Calculated properties

Task: estimate the HISS result for LaYPo$_2$ in P4/mmm (remark: doubtful: the cell and its end members may not have kept one structure).
Answer: energy of mixing from LaPo and YPo in the Fm-3m structure 29.93 meV/atom